freestanding (011)-oriented Hf0.5Zr0.5O2 thin film 8 cation layers thick, cut from the ferroelectric orthorhombic Pca2_1 phase, polar direction c, Hf/Zr/Hf/Zr plane sequence, each surface loses 3 O per 37 Å² cell and gains 2 F per O lost
functional: r2SCAN+rVV10
remark: not checked against measurements
polar displacement at the film centre normalised to bulk, projected on the bulk polarisation direction: 61 %
size of the in-plane polar shift between the cation and anion sublattices in the middle of the film: 0.159 Å
polar cation shift u⊥ w.r.t. anions (film center, toward the + face): 0.089 Å